We ran DFT (r2SCAN) on trigonal InAu6Y2 (space group P-3m1, no. 164) and found that its permittivity at 633 nm (ε1) is -12 and its permittivity at 633 nm (ε2) is 17.

We ran DFT (r2SCAN) on cubic Cr2InSe4 (space group Fd-3m, no. 227) and found that its magnetisation is 0.49 T and its spin polarisation at Fermi level is 78 %.

We ran DFT (r2SCAN) on tetragonal ZrSc2LaO (space group P4/mmm, no. 123) and found that its electrons per atom (filled shells, La 5d) is 2.6, its band centre from the Fermi level (filled shells, La 5d) is -1.28 eV, its electrons per atom (filled shells, La 4f) is 0.2, its band centre from the Fermi level (filled shells, La 4f) is -0.71 eV, its electrons per atom (filled shells, Sc 3d) is 1.7 and its band centre from the Fermi level (filled shells, Sc 3d) is -1.33 eV.

When cubic IrCoTiHf (space group F-43m, no. 216) is calculated with DFT (r2SCAN), the electrons per atom (filled shells, Ir 5d) is 7.9 and the band centre from the Fermi level (filled shells, Ir 5d) is -3.96 eV.

When orthorhombic VTl2Br5 (space group Cmcm, no. 63) is calculated with r2SCAN+U+rVV10 shifted to the HSE06 gap, the refractive index at 589 nm (along a) is 2.33, the refractive index at 589 nm (along b) is 2.31 and the refractive index at 589 nm (along c) is 2.25.

When tetragonal Pt14MnW (space group P4/mmm, no. 123) is calculated with DFT (r2SCAN), the mean Bader charge (W) is 1.48 e, the mean Bader charge (Mn) is 1.13 e and the mean Bader charge (Pt) is -0.19 e.

When orthorhombic Pd3NaSi2 (space group Imm2, no. 44) is calculated with DFT (r2SCAN), the states at the Fermi level is 0.20 per eV per atom.

We ran DFT (r2SCAN) on rhombohedral Sn4Pd8Sc3Y (space group R-3m, no. 166) and found that its electrons per atom (filled shells, Sn 5s) is 1.3, its band centre from the Fermi level (filled shells, Sn 5s) is -8.14 eV, its electrons per atom (filled shells, Sn 5p) is 3.0 and its band centre from the Fermi level (filled shells, Sn 5p) is -3.33 eV.

We ran r2SCAN+rVV10 shifted to the HSE06 gap on rhombohedral Np3KCs2S8 (space group R3m, no. 160) and found that its refractive index at 589 nm (across c) is 2.24 and its refractive index at 589 nm (along c) is 2.22.

When tetragonal Zn3Mg5 (space group I4/mmm, no. 139) is calculated with DFT (r2SCAN), the absorption of a small sphere in water (400 to 700 nm) is 5.4 μm²/μm³ and the absorption of a small sphere in water (700 to 1350 nm) is 1.6 μm²/μm³.

We ran DFT (r2SCAN) on monoclinic Y6GeAs5 (space group C2/m, no. 12) and found that its formation energy is -1.63 eV per atom.

We ran r2SCAN shifted to the HSE06 gap on tetragonal Cu2BaGeS4 (space group I-42m, no. 121) and found that its theoretical onset above band gap is 0.72 eV, its onset of direct absorption at 10 per μm is 3.00 eV, its direct absorption at 589 nm is 0.0062 per μm and its efficiency of an ideal solar cell 0.5 μm thick by direct absorption is 7.2 %.

When orthorhombic AuAg2Sr3 (space group Cmmm, no. 65) is calculated with DFT (r2SCAN), the absorption of a small sphere in water (400 to 700 nm) is 33 μm²/μm³ and the absorption of a small sphere in water (700 to 1350 nm) is 15 μm²/μm³.

We ran DFT (r2SCAN) on Ca4SiN4 (space group P21/c) and found that its electron effective mass is 0.57 electron masses.

We ran r2SCAN+rVV10 on Tl5PSe4Br2 (space group Amm2) and found that its volume is 31.7 Å³ per atom.

When orthorhombic Ir3CoFe2 (space group Cmmm, no. 65) is calculated with DFT (r2SCAN), the states at the Fermi level is 0.40 per eV per atom.